DFT results

DFT-HSE06 predicts that a (100) slab of Ru3Rh [Imm2, No. 44] (thickness t = 5.4 Å) has a workfunction of 4.5 eV.
DFT-r2SCAN predicts that a (001) film of Au2Al (approx. thickness 11 Å, Cu instead of the outermost Au) has a workfunction of 4.2 eV.
AM05 predicts that a (10-10) slab of LuCuIn [P-62m, No. 189] (thickness t = 6.3 Å) has a workfunction of 2.9 eV.
DFT-r2SCAN gives a (100) film of Fe2Pd8Ag (slab thickness of about 13 Å, indexed in the ordered cell, Fe atoms nearest the surface replaced with Ru) a workfunction of 4.5 eV.
DFT-r2SCAN predicts that a (110) slab of Zr2Ti2CrN5 [I4mm, No. 107] (thickness t = 6.6 Å) (remark: not the ground state) has a workfunction of 2.6 eV.
r2SCAN+SOC predicts that the (110) surface of Pt5Cu [P4/mmm] (5.8 Å film) has a workfunction of 5.5 eV.
DFT-PBEsol predicts that a (110) slab of Mg2Sc2Cu [I4/mmm, No. 139] (thickness t = 9.2 Å) has a workfunction of 3.5 eV.
DFT-PBEsol predicts that a (10-10) slab of Sc2As [P-62m, No. 189] (thickness t = 6.3 Å) has a workfunction of 3.5 eV.
DFT-r2SCAN gives a (110) slab of YAg2Al [Fm-3m, No. 225] (thickness t = 9.5 Å) a workfunction of 3.6 eV.
mBEEF predicts that a (001) slab of rock-salt YS [Fm-3m, No. 225] (thickness t = 16.4 Å) has a workfunction of 2.3 eV.
DFT-PBEsol gives a (110) slab of ZrCo2Al [Fm-3m, No. 225] (thickness t = 10.6 Å) a workfunction of 4.2 eV.
DFT-HSE06 gives a (100) slab of Ca3Ag2Zn [Cmmm, No. 65] (thickness t = 12.8 Å) a workfunction of 2.9 eV.